[PBEsol] ordered In0.4Al0.6As (Imm2, No. 44): heat of formation = -0.33 eV atom⁻¹
[PBE] LuZrAu4 (100) surface (C2/m, No. 12), 8.9 Å slab: surface energy per unit area = 1.34 J/m²
[PET-OMAD-S (machine-learned potential)] Pd6Si2Ge (P-6): average volume per atom = 14.2 A^3/atom
[PBE] K2Na2H4Se3S (Cm, No. 8): average electron effective mass = 0.34 m₀